DFT results

Q: What does HSE06 give for the (11-20) surface of BaPtTeO6 [P312] (7.9 Å film)?
A: The average nearest-neighbor distance is 1.966 angstrom, the distance between the top and bottom atomic planes of the slab is 7.380 angstrom and the minimum distance between any two atoms is 1.809 angstrom.

Task: estimate the r2SCAN result for the (101) surface of Hf3Zn2 [P4/mmm] (9.5 Å film).
Answer: average nearest-neighbor distance 2.829 angstrom, distance between the top and bottom atomic planes of the slab 9.301 angstrom and minimum distance between any two atoms 2.761 angstrom